[GGA-PBE] NbMo₂ReS₈, sheet, biaxial strain ε∥ = +1%: valence band maximum below the vacuum level = 5.45 eV
[GGA-PBE] LaOBiS₂, sheet, biaxial strain ε∥ = +0.8%: valence band maximum below the vacuum level = 5.34 eV
[GGA-PBE] CdI₂, sheet, biaxial strain ε∥ = +2%: valence band maximum below the vacuum level = 6.54 eV
[HSE06@PBE] TlGaTe₂, sheet, uniaxial ΔL/L0 = +0.75% along the in-plane direction orthogonal to a shortest lattice vector (remark: doubtful): valence band maximum below the vacuum level = 5.05 eV
[MS2] MoTe₂, sheet: valence band maximum below the vacuum level = 5.00 eV
[revTPSS] WMoSe4, sheet, +1% biaxial strain in its plane: valence band maximum below the vacuum level = 5.37 eV
[HSE06@PBE] GeTe, sheet: valence band maximum below the vacuum level = 4.38 eV
[r²SCAN] PbO, sheet, uniaxial ΔL/L0 = +3% along the in-plane direction orthogonal to a shortest lattice vector: valence band maximum below the vacuum level = 4.78 eV
[GGA-PBE] BN, sheet: valence band maximum below the vacuum level = 5.81 eV
[GGA-PBE] In₃GaTe₄, sheet, biaxial strain ε∥ = +1.5%: valence band maximum below the vacuum level = 5.35 eV
[HSE] GeSb₂Te₄, sheet: valence band maximum below the vacuum level = 5.25 eV
[HSE06@PBE] ZnHgBr₄, sheet, biaxial strain ε∥ = +2.4%: valence band maximum below the vacuum level = 7.64 eV
[PBE0@PBE] BiSbSe₂Te, sheet, biaxial strain ε∥ = +2%: valence band maximum below the vacuum level = 6.40 eV
[GGA-PBEsol] InGa₅Te₅Se, sheet, biaxial strain ε∥ = +0.75% (remark: doubtful): valence band maximum below the vacuum level = 5.26 eV
[GGA-PBEsol] HfS₂, sheet: valence band maximum below the vacuum level = 6.29 eV
[DFT-LDA] CdBr₂, sheet: valence band maximum below the vacuum level = 7.23 eV
[TPSS] ScSbSeTe2, sheet (remark: doubtful): valence band maximum below the vacuum level = 5.12 eV
[GGA-PBE] TlI, sheet, biaxial strain ε∥ = +3%: valence band maximum below the vacuum level = 5.55 eV
[GGA-PBEsol] CrOCl, sheet: valence band maximum below the vacuum level = 5.53 eV
[HSE06@PBE] WSSe, sheet: valence band maximum below the vacuum level = 5.51 eV
[HSE] CdZnI₄, sheet: valence band maximum below the vacuum level = 6.78 eV
[GGA-PBE] Hf2SSe3, sheet: valence band maximum below the vacuum level = 5.50 eV
[PBE0@PBE] InSe, sheet: valence band maximum below the vacuum level = 6.17 eV
[GGA-PBEsol] SnSSe, sheet: valence band maximum below the vacuum level = 6.14 eV